First-principles data

According to DFT-PBEsol, the band of the bend of CH bonded to two C and Hf (the 2nd highest in wavenumber of 6 such; 2 modes per cell) at the reacting site after the step O-H* + HfCp2Cl2 → O-Hf(C5H5)2Cl* + HCl on HfO₂(1̄11) (monoclinic, hydroxylated, terminal OH 2.3/nm², bridging OH 2.3/nm²) (1.3 nm² cell) (remark: such values missed their lab check in r2SCAN+rVV10; the product may have lower forms) has an ω_harm (intensity-weighted mean) of 1238 cm-1.
According to DFT-r2SCAN, InAs (space group F4̄3m) (in shear on (111) along [1-10], other stresses relaxed) has a small-strain shear modulus of 22.6 GPa.